{"formula": "H/Si(001)-(2×1) (fully covered apart from the reacting sites)", "case": "band of the scissor of SiH2 bonded to Cl and Ge (one mode per cell) at the reacting site after the step SiH2Cl2(g) → SiH2Cl* + Cl* (at the two atoms of one dimer (bare Si and bare Ge)), 2.4 nm² surface cell", "xc": "rev-vdW-DF2", "remark": "the product may have lower forms", "harmonic frequency ω [1/cm]": 893}
{"formula": "α-cristobalite SiO2(101) surface with 4.9 NH2/nm²", "case": "band of the N-H stretch of NH2 bonded to Hf and Si (the lower in wavenumber of 2 such; one mode per cell) at the reacting site after the step N-H* + HfCl4 → N-HfCl3* + HCl, 1.6 nm² surface cell", "xc": "HSE06-D3(BJ)", "remark": "such values missed their lab check in r2SCAN+rVV10; one of several forms of this termination; the product may have lower forms", "harmonic frequency ω [1/cm]": 3430}